Compound & Case & Theory & Result \\
\hline
gaseous LaC14H19O, the monomer of La2(OtBu)2(C5H5)4 & from the P21/c structure with 2 formula units per primitive unit cell, hypothetical, modelled on the Er analogue's crystal packing & rev-vdW-DF2 & total dipole moment μ$_{tot}$ 1.58 D \\
gaseous Y(iPr)Cl2 & name: dichloro(isopropyl)yttrium & ωB97M-V without VV10//ωB97X-D3(BJ) & μ$_{tot}$ 4.30 D \\